1. one Cl atom on free-standing graphene with a divacancy: r²SCAN+rVV10 (remark: barely checked against measurements) binding energy (at its deepest site, against the free atom, positive if bound) 1.40 eV, energy relative to ½ Cl2 (at its deepest site) -0.11 eV, energy relative to an adatom on the pristine sheet (at its deepest site) -0.52 eV
2. copper in Fm-3m, pair of substitutional Ag and P atoms on the Cu sublattice, 2.68 Å pair in a 108-site cell, parent sites 2.53 Å apart, 4 host atoms common to both first shells: PBEsol on rescaled r²SCAN geometries (remark: the same calculation in r2SCAN missed its lab check on indium's pairs in Cu and Ag) binding energy (positive if they attract) -0.077 eV
3. ruthenium in P63/mmc, pair of chlorine atoms substituting for ruthenium in off-center positions, 96-site supercell, 4.21 Å apart on lattice sites 4.27 Å apart, no shared host neighbours, each Cl beside 3 Ru: RPBE on rescaled r²SCAN geometries (remark: the same calculation in r2SCAN missed its lab check on indium's pairs in Cu and Ag; may include binding to the vacancy beside Cl) binding energy (positive if they attract) 0.038 eV
4. isolated Sr atom on defective free-standing ML GaSe (one V_Se, upper face): RPBE on r²SCAN+rVV10 geometries (remark: the same calculation in r2SCAN+rVV10 missed its lab check) binding energy (at its deepest site, against the free atom, positive if bound) 2.09 eV, energy relative to the free atom (at the transition state for passing through) -0.84 eV, energy relative to an adatom on the pristine sheet (at its deepest site) -1.14 eV, energy relative to an adatom on the pristine sheet (at the transition state for passing through) 0.10 eV
5. Mo in Im-3m, Si-Cl pair (Si on Mo's site and Cl on Mo's site), 108-site supercell, 3.58 Å apart, on lattice sites 3.15 Å apart, sharing no host neighbours: RPBE on rescaled r²SCAN geometries (remark: the same calculation in r2SCAN missed its lab check on indium's pairs in Cu and Ag; may not be converged with the k-mesh) binding energy (positive if they attract) -0.061 eV
6. aluminum in Fm-3m, interstitial H paired with Mn substituting for Al, supercell with 108 lattice sites: RPBE on rescaled r²SCAN geometries (remark: not checked against measurements; the functionals find different magnetic states; may not be converged with the k-mesh) binding energy (of the most stable configuration found, positive if they attract) 0.121 eV
7. silver in Fm-3m, pair of substitutional In and Mn atoms on the Ag sublattice, 4.11 Å pair in a 108-site cell, parent sites 4.11 Å apart, 4 host atoms common to both first shells: r2SCAN (remark: this method missed its lab check on indium's pairs in Cu and Ag) binding energy (positive if they attract) 0.001 eV
8. one Cs atom on a free-standing 1H-MoSe2 sheet with an O impurity on one Se site of the upper surface: RPBE on r²SCAN+rVV10 geometries (remark: the same calculation in r2SCAN+rVV10 missed its lab check) binding energy (at its deepest site, against the free atom, positive if bound) 1.47 eV, energy relative to the free atom (at the transition state for passing through) 8.92 eV, energy relative to an adatom on the pristine sheet (at its deepest site) -0.47 eV, energy relative to an adatom on the pristine sheet (at the transition state for passing through) 9.92 eV
9. one Ca atom on free-standing monolayer 1T-PtSe2 with two Se vacancies, one in each face and as close as they can be: HSE06+rVV10 on r²SCAN+rVV10 geometries (remark: the same calculation in r2SCAN+rVV10 missed its lab check) binding energy (at its deepest site, against the free atom, positive if bound) 4.87 eV, energy relative to the free atom (at the transition state for passing through) -3.63 eV, energy relative to an adatom on the pristine sheet (at its deepest site) -2.18 eV, energy relative to an adatom on the pristine sheet (at the transition state for passing through) -0.94 eV
10. 1T-SnS2 monolayer, free-standing, with one top-side S point vacancy and one V atom: rev-vdW-DF2 on r²SCAN+rVV10 geometries (remark: the same calculation in r2SCAN+rVV10 missed its lab check; a lower state that displaces an atom of the sheet isn't counted) binding energy (at its deepest site, against the free atom, positive if bound) 6.96 eV, energy relative to an adatom on the pristine sheet (at its deepest site) -1.92 eV
11. one N atom on free-standing graphene with a trivacancy: r²SCAN+rVV10 (remark: barely checked against measurements) binding energy (at its deepest site, against the free atom, positive if bound) 8.30 eV, energy relative to ½ N2 (at its deepest site) -3.52 eV, energy relative to an adatom on the pristine sheet (at its deepest site) -7.84 eV
12. one Br atom on a suspended h-BN monolayer with a V_B whose 3 rim atoms are O-substituted: RPBE-D3(0) on r²SCAN+rVV10 geometries (remark: barely checked against measurements) binding energy (at its deepest site, against the free atom, positive if bound) 0.46 eV, energy relative to ½ Br2 (at its deepest site) 0.65 eV, energy relative to an adatom on the pristine sheet (at its deepest site) 0.02 eV
13. Re single atom + V_S(top) + V_S(bottom), nearest pair, in free-standing 1T-TiS2 monolayer: HSE06+rVV10 on r²SCAN+rVV10 geometries (remark: the same calculation in r2SCAN+rVV10 missed its lab check; includes a lasting relaxation of the sheet; the empty opening is metastable; a lower state that displaces an atom of the sheet isn't counted) binding energy (at its deepest site, against the free atom, positive if bound) 4.91 eV, energy relative to an adatom on the pristine sheet (at its deepest site) -0.62 eV
14. rhodium metal in Fm-3m, pair of Mn atoms, each substituting for Rh,, 108-site supercell, pair separation 4.65 Å, ideal site separation 4.66 Å, 2 common host neighbors, antiparallel spins: RPBE on rescaled r²SCAN geometries (remark: the same calculation in r2SCAN missed its lab check on indium's pairs in Cu and Ag) binding energy (positive if they attract) -0.002 eV
15. one Br atom on free-standing graphene with a divacancy: r²SCAN+rVV10 (remark: barely checked against measurements) binding energy (at its deepest site, against the free atom, positive if bound) 1.04 eV, energy relative to ½ Br2 (at its deepest site) 0.11 eV, energy relative to an adatom on the pristine sheet (at its deepest site) -0.30 eV
16. ruthenium aluminide in Pm-3m, pair of Ti atoms, each substituting for Al,, structure type: CsCl, supercell size: 108 sites: RPBE on rescaled r²SCAN geometries (remark: not checked against measurements) binding energy (of the most stable configuration found, positive if they attract) -0.030 eV
17. isolated Ca atom on defective free-standing ML GaS (one V_S, upper face): HSE06+rVV10 on r²SCAN+rVV10 geometries (remark: the same calculation in r2SCAN+rVV10 missed its lab check; a lower state that displaces an atom of the sheet isn't counted) binding energy (at its deepest site, against the free atom, positive if bound) 2.67 eV, energy relative to an adatom on the pristine sheet (at its deepest site) -1.16 eV